Computed values

Compound & Space group & System & Method & Remark & Result \\
\hline
SiCl2F2 adsorbed on Si-terminated C54-TiSi2(111) & - & - & rev-vdW-DF2 & this method missed its lab check & adsorption energy, with more negative values meaning stronger binding -0.31 eV; formation energy (gas-phase reference states: HF, SiH4, HCl, H2) -4.45 eV \\
BF3 adsorbed on hydroxylated hexagonal La2O3(0001), with 10.0 OH per nm² & - & coverage 0.83 per nm², intact & r2SCAN+rVV10 & one of several forms of this termination; the surface is metastable, as it has a lower form & net atoms-in-molecules (Bader) charge on the adsorbate -0.09 e; adsorption-induced change in vacuum level, ΔE_vac 0.96 eV \\
clean Ge(100)-p(2×2) surface with asymmetric dimers & - & Cl atom (bonded to Mo, and to Ge of the surface) of intact adsorbed MoO2Cl2, coverage 0.78 per nm² & r2SCAN on r2SCAN+rVV10 geometries & - & Bader effective charge of chlorine in the ground state -0.55 e; QTAIM charge of Cl in the presence of the core hole, including the hole's charge 0.02 e; adsorbate Bader electron gain in the core-hole state (overstates charge transfer) 0.36 \\
the gas-phase reaction SiH3(OEt) → SiH2(OEt) + H & - & - & PBE0-D3(BJ) & - & BDE at 298 K 365.9 kJ/mol; reaction entropy at 298 K and 1 bar 123 J/(mol K) \\
GaN (gallium(III) nitride) & - & F(N) center, neutral, F relaxed off the site, like an interstitial beside a vacancy, 1e20 defects/cm³, averaged over directions & HSE06 (partly with r2SCAN force constants) + T-matrix and Boltzmann transport & the same calculation in r2SCAN missed its lab check; rough, as an atom is too loosely held to be harmonic & κL (300 K, boundary MFP 20 nm) 15.8 W/(m·K); κL (300 K, boundary MFP 100 nm) 31.2 W/(m·K); κL (300 K, boundary MFP 1000 nm) 47.5 W/(m·K) \\
oxygen vacancy with 2 incorporated hydrogen atoms near the interface of amorphous Al2O3 on amorphous InGa3Zn2O8 & - & 0.4 Å into the amorphous Al2O3 from interface 2 & HSE06 & one site in one model; includes a wider rearrangement of the stack; a lower structure may be missing; not checked against measurements & energy required to remove 2 H as free atoms, with the charge staying at +2 4.70 eV; total energy gain from adding 2 free H atoms, with the Fermi level at the bottom of the conduction band of amorphous InGa3Zn2O8 4.70 eV \\
Zr5Sb3As & P6_3/mcm, no. 193 & r2SCAN structure & HSE06 & - & ρ₀λ product along a (constant mean free path approximation) 21.3 ×10⁻¹⁶ Ω m²; ρ₀λ product along c (constant mean free path approximation) 13.9 ×10⁻¹⁶ Ω m²; ρ0λ from the directionally averaged conductivity in the constant-mean-free-path approximation 18.1 ×10⁻¹⁶ Ω m² \\
SiO2 (amorphous) & - & reaction Si-O + HCl → Si-Cl + H-O of one molecule with one Si-O bond, at one 1.63 Å bond picked for a low transition state, with the attacked Si bonded to 4 O, and the leaving O to 2 Si at an angle of 122° to the bond & rev-vdW-DF2 on r2SCAN+rVV10 geometries & not checked against measurements; a learned potential made the glass & energy of the pre-reaction complex relative to the gas-phase molecule and the bare glass -0.46 eV \\
4H-carborundum & - & Cu(Si) center, on the 2b site with 4 C neighbours at a mean 1.89 Å & DD-RSH-CAM & this method missed its lab check on levels & zero-phonon line for hole capture in charge state -2 1.69 eV; reorganisation energy λ for hole capture by a centre of charge -2 0.35 eV; mean energy of the phonons coupled to hole capture by a centre of charge -2 76 meV; lower bound on the Huang–Rhys factor S for hole capture in charge state -2 4.7; classical hole capture barrier from the configuration coordinate diagram (initial charge -2) 1.26 eV; emission maximum assuming radiative hole capture by a center of charge -2 1.34 eV \\
reaction Ru(CO)4(N2)(g) + e⁻ → Ru(CO)3(N2)⁺(g) + CO(g) + 2e⁻ & - & - & PBE0-D3(BJ)//ωB97X-D3(BJ) & not checked against measurements & 0 K thermochemical threshold energy 8.62 eV \\
the C11b WSi2(110) / 7 atomic planes of N-terminated rock-salt TiN(111) / C11b WSi2(110) junction & - & listed from the bottom up, matched at 3:7:3 surface cells, strained by up to 1%, each crystal's close-packed rows turned from the last one's by 19° then 19° & RPBE & the same calculation in r2SCAN missed its lab check; an idealized interface & work of adhesion of the top WSi2 on TiN 1.91 J/m2 \\
P-decorated Σ3 (111)[1-10] STGB of BCC Mo & - & interstitial, 5.82 solute atoms per nm² & r2SCAN & the solute changed the boundary's structure & minimum P–Mo separation 2.33 Å; net atomic charge of the P solute from Bader analysis -1.07 e; change in grain boundary normal expansion with respect to the clean boundary 0.60 Å \\